Computed values

When the gas-phase dissociative electron attachment e⁻ + Ge(OEt) → Ge + OEt⁻ is calculated with B2GP-PLYP-D3(BJ)//ωB97X-D3(BJ) (remark: not checked against measurements; an atom's spin-orbit lowering may be too small), the thermochemical reaction threshold ΔE(0 K) is 2.14 eV. We ran ωB97M-V//ωB97X-D3(BJ) on the gas-phase ion-pair formation e⁻ + SiEtF → SiF⁻ + C2H5⁺ + e⁻ (remark: not checked against measurements) and found that its thermochemical reaction threshold ΔE(0 K) is 10.33 eV.